The band of the C-C stretch of CH bonded to two C and Ru (the lower in wavenumber of 2 such; one mode per cell) at the reacting site after the step O-H* + RuCp2 → O-Ru(C5H5)* + CpH on hydroxylated (101) face of α-cristobalite SiO2 with 4.9 OH nm⁻² present as single silanols (slab model with a cell area of 1.6 nm²) was studied in rev-vdW-DF2 (remark: not checked against measurements; the product may have lower forms), where its infrared intensity (per cell, field normal to the surface) equals 5.0 km/mol.